* Ti3AlC(001)/amorphous HfO2/Ti3AlC(001), model's 3 Hf atoms bonded to five O, one Al and one Ti in the amorphous HfO2 in a stack: PBEsol on r2SCAN geometries (remark: atoms' shifts narrowly missed their lab check; one small model of the interface; the stack's own moments are left out; the shift's zero is unsure by a few tenths of an eV; the frozen core made Hf's shifts 21% too large in test molecules) average initial-state contribution to the Hf 4f binding-energy shift, measured from the mean line 3 to 5.5 Å into the amorphous HfO2 from the metal -0.97 eV, lowest Hf 4f binding energy shift in the initial-state approximation, relative to the average binding energy in amorphous HfO2 at 3–5.5 Å from the metal -1.25 eV, highest initial-state Hf 4f chemical shift referenced to the mean peak position in amorphous HfO2 between 3 and 5.5 Å from the metal -0.72 eV
* TaN(001)/m-HfO2(001)/TaN(001) MIM structure, model's 34 Hf atoms bonded to seven O in the monoclinic HfO2(001) in a stack: PBEsol on r2SCAN geometries (remark: atoms' shifts narrowly missed their lab check; one small model of the interface; the stack has a lower, rebuilt form; the shift's zero is unsure by a few tenths of an eV; the frozen core made Hf's shifts 21% too large in test molecules) avg. initial-state Hf 4f CLS w.r.t. the average BE 3–5.5 Å from the metal in m-HfO2(001) 0.20 eV, minimum initial-state Hf 4f core-level shift relative to the mean line position 3 to 5.5 Å from the metal in monoclinic HfO2(001) 0.03 eV, maximum initial-state Hf 4f core-level shift relative to the mean line in monoclinic HfO2(001) at 3 to 5.5 Å from the metal 0.47 eV
* TaC(001)/m-HfO2(001)/TaC(001) MIM structure, model's 15 Hf atoms bonded to six O in the monoclinic HfO2(001) in a stack: PBEsol on r2SCAN geometries (remark: atoms' shifts narrowly missed their lab check; one small model of the interface; the shift's zero is unsure by a few tenths of an eV; the frozen core made Hf's shifts 21% too large in test molecules) avg. initial-state Hf 4f CLS w.r.t. the average BE 3–5.5 Å from the metal in m-HfO2(001) 0.06 eV, minimum initial-state Hf 4f core-level shift relative to the mean line position 3 to 5.5 Å from the metal in monoclinic HfO2(001) -0.65 eV, maximum initial-state Hf 4f core-level shift relative to the mean line in monoclinic HfO2(001) at 3 to 5.5 Å from the metal 0.61 eV
* TiN(001)/m-HfO2(010)/TiN(001) stack with 7.5 extra O atoms per nm², model's 8 Hf atoms bonded to six O in the monoclinic HfO2(010) in a stack: PBEsol on r2SCAN geometries (remark: atoms' shifts narrowly missed their lab check; one small model of the interface; the shift's zero is unsure by a few tenths of an eV; the frozen core made Hf's shifts 21% too large in test molecules) avg. initial-state Hf 4f CLS w.r.t. the average BE 3–5.5 Å from the metal in m-HfO2(010) -0.13 eV, minimum initial-state Hf 4f core-level shift relative to the mean line position 3 to 5.5 Å from the metal in monoclinic HfO2(010) -0.17 eV, maximum initial-state Hf 4f core-level shift relative to the mean line in monoclinic HfO2(010) at 3 to 5.5 Å from the metal -0.09 eV